Calculated properties

CdY2SiO6 in R-3 by DFT (r2SCAN) (remark: without LO-TO splitting) → highest-frequency Γ mode without LO–TO splitting 738 cm-1